Simulation summary

| formula | case | method | remark | ⁷¹Ga C_Q [MHz] |
|---|---|---|---|---|
| amorphous InGaZnO4 of low density (5.24 g/cm³) | Ga atom (bonded to 5 O at 1.84 to 2.13 Å), defect-free, quenched sample 5 | LAK on r2SCAN geometries | such values missed their lab check; a learned potential made the glass | 11.9 |